AlN(0001) with a 75:25 NH₂/NH₃ termination of the top Al atoms, one impact of a neutral 25 eV Ar atom, incident along the normal, aimed at a point 0.1 Å from the highest Al atom, on a line that passes 0.75 Å from H 0.6 Å above the top and 0.90 Å from H 0.5 Å above the top, slab at 0 K / r2SCAN molecular dynamics (remark: not checked against measurements; one trajectory, not a mean) / N_broken (slab bonds, final): 0.00
initially bare monoclinic HfO2(-111), after adding 10.7 HF per nm², one impact of a neutral 25 eV Ar atom, incident along the normal, aimed at a point 0.1 Å from the highest Hf atom, on a line that passes 1.08 Å from F 1.5 Å above the top and 1.79 Å from F 0.9 Å above the top, slab at 0 K / r2SCAN molecular dynamics (remark: not checked against measurements; a longer run might end differently; one trajectory, not a mean) / number of the slab's original bonds that stay broken between surviving atoms after relaxing: 2 / number of bonds newly made in the slab between the atoms left, after relaxation: 3
Cl:Si₀.₅Ge₀.₅(100)-2×1 with one terminal Cl on each of the two atoms of every dimer, one impact of a neutral 25 eV Ar atom, incident along the normal, aimed at a point 0.1 Å from the highest Si atom, on a line that passes 0.64 Å from Cl 1.9 Å above the top and 0.10 Å from Si at the top, slab at 0 K / r2SCAN molecular dynamics (remark: not checked against measurements; a longer run might end differently; one trajectory, not a mean) / number of the slab's original bonds that stay broken between surviving atoms after relaxing: 1 / number of bonds newly made in the slab between the atoms left, after relaxation: 2
bare Cu(111) surface, one impact of a neutral 35 eV Ar atom, incident along the normal, aimed at a point 0.1 Å from the middle of the widest gap between the top atoms, on a line that passes 1.36 Å from Cu at the top and 1.47 Å from Cu at the top, slab at 0 K / r2SCAN molecular dynamics (remark: not checked against measurements; one trajectory, not a mean) / N_broken (slab bonds, final): 0.00
bare a-InGaZnO₄, one impact of a neutral 35 eV Ar atom, incident along the normal, on a line that passes 0.86 Å from O 2.0 Å below the top and 1.02 Å from Zn 2.0 Å below the top, slab at 0 K / r2SCAN molecular dynamics (remark: not checked against measurements; one trajectory, not a mean; a learned potential made the glass) / number of the slab's original bonds that stay broken between surviving atoms after relaxing: 8 / number of bonds newly made in the slab between the atoms left, after relaxation: 11
bare W(100) surface, one impact of a neutral 8 eV He atom, incident along the normal, on a line that passes 1.87 Å from W at the top and 0.60 Å from W 1.5 Å below the top, slab at 0 K / PBEsol molecular dynamics (remark: not checked against measurements; the slab relaxed to another structure in this functional; one trajectory, not a mean) / N_broken (slab bonds, final): 0.00
Si(100)-(2×1), with one Br on each dimer atom, one impact of a neutral 25 eV Ne atom, incident along the normal, aimed at a point 0.1 Å from the highest Si atom, on a line that passes 0.77 Å from Br 2.1 Å above the top and 0.10 Å from Si at the top, slab at 0 K / r2SCAN molecular dynamics (remark: not checked against measurements; one trajectory, not a mean) / number of the slab's original bonds that stay broken between surviving atoms after relaxing: 2 / number of bonds newly made in the slab between the atoms left, after relaxation: 2
rearranged form of amorphous Al2O3 with F, one impact of a neutral 25 eV H atom, incident along the normal, on a line that passes 1.32 Å from F 0.7 Å above the top and 1.45 Å from Al 0.5 Å below the top, slab at 0 K / r2SCAN molecular dynamics (remark: not checked against measurements; one trajectory, not a mean; a learned potential made the glass) / N_broken (slab bonds, final): 0.00
bare TiN(100), one impact of a neutral 50 eV Ar atom, incident at 30° from the normal, on a line that passes 0.06 Å from N at the top and 1.98 Å from Ti 0.2 Å below the top, slab at 0 K / r2SCAN molecular dynamics (remark: not checked against measurements; one trajectory, not a mean) / number of the slab's original bonds that stay broken between surviving atoms after relaxing: 6 / number of bonds newly made in the slab between the atoms left, after relaxation: 3